Calculated properties

We ran hybrid DFT (HSE06) on a (001) slab of monoclinic Ti4C2O (C2/m) (13.9 Å film) and found that its work function is 4.6 eV.
When a (110) slab of tetragonal Zr4CoPd (P4/mcc) (9.1 Å film) is calculated with PET-OMat-S (machine-learned potential), the surface energy is 1.4 J/m².
We ran DFT (r2SCAN) on monoclinic Sn6Ge9Si (Cm) and found that its lattice constant a is 15.81 Å, its lattice constant b is 4.214 Å and its lattice constant c is 14.65 Å.
When a neutral Ga-on-In antisite (site 2 of 2) in In3GaAl4N8 (P-4) (32-atom cell, from the pure elements) is calculated with DFT (LDA) (remark: doubtful: it includes the strain energy of another functional's geometry), the defect formation energy is -0.9 eV.